First-principles data

Crystal, Functional, Remark, Valence offset (film less substrate) [eV], Conduction offset (film less substrate) [eV], expt.
"GaAs(110) on an InGaP2(100) [zincblende (110)] substrate, lattice match 3", r2SCAN+rVV10, this method missed its lab check, 0.30, -0.16, "the interface of GaAs with In0.5Ga0.5P: valence band offset 0.29 eV (GaAs's edge is the higher), conduction band offset 0.12 eV (In0.5Ga0.5P's edge is the higher)"